Computed values

With r2SCAN, we obtain for In2Ga2S2TeSe [Pm] (remark: doubtful: it relaxed to a cell whose proportions differ from the given one's by over 8%) an atomic volume of 27 A^3/atom.
Calculations on MoPt2-type VPt2 (+2% biaxial strain in the (001) plane) with PET-MAD-S 1.6 (machine-learned potential) yield a lowest optical phonon frequency at Γ (imaginary shown as negative) of 92.42 cm^-1.
With r2SCAN, we obtain for CaScGe2 [Amm2] (on the lattice of YScGe2) a calculated energy band gap of 0.0 eV.
Calculations on Al4CS4 [Cmc21] with HSE06 yield an atomic volume of 20 A^3/atom.
With PBEsol, we obtain for ZrTi3Au4 [P4mm] (remark: doubtful) an electron-phonon coupling parameter of 0.250.
Calculations on Zr3Mn3Co3SiGe2 [Imm2] with r²SCAN+rVV10 yield a reciprocal of the direction-averaged inverse hole effective mass of 0.466 mₑ.
With PBEsol, we obtain for LaNbSe4 [P2/c] a bulk elastic modulus of 60 GPa.
With PBEsol, we obtain for YIrCoSi2 [I-4m2] (remark: without LO-TO splitting) an ω_max(Γ) of 460 cm^-1.
Calculations on CaCu2As2 [I4/mmm] with PBEsol yield a formation energy of -0.5 eV/atom.
With HSE12, we obtain for CdPb3Se2STe [Cm] a calculated energy band gap of 1.8 eV.
Calculations on Au2AgZn [P4/mmm] (at 16 GPa) with PET-OMAD-S (machine-learned potential) (remark: without LO-TO splitting) yield an ω_max(Γ) of 226 cm^-1.
With HSE06, we obtain for potassium phosphide (K3P) [P63/mmc] (+2.4% biaxial strain in the (0001) plane) a calculated energy band gap of 0.8 eV.
Calculations on ScIrRhGa [F-43m] (on the lattice of ScIrCoGa) with MACE-MPA-0 (machine-learned potential) yield a lowest optical phonon frequency at Γ (imaginary shown as negative) of 165.8 cm^-1.
Calculations on Hg4ZnSe2Te3 [R3m] (-2% biaxial strain in the (11-20) plane) with r2SCAN yield an E(ε) − E(0) of 5.394 meV atom⁻¹ and an average in-plane normal stress (+ tensile, − compressive) of -1.387 GPa.
Calculations on CaAg2In [P4/mmm] with MS2 (remark: doubtful) yield an average Fermi velocity of 7.751 10⁵ m/s.
With optB88-vdW, we obtain for Al5P3Se3 [Pmm2] an electron band mass of 0.39 mₑ.